DFT results

Formula; Space group; System; Theory; Remark; Surface energy [J m⁻²]
calcium vanadium oxide (CaV2O6); C2/c, No. 15; (110) surface plane, 14.0 Å film; PBEsol; -; 0.4
tungsten phosphide (WP2); C2/m, No. 12; (100) surface plane, 11.1 Å film; HSE06; doubtful: it includes the strain energy of another functional's geometry; 1.8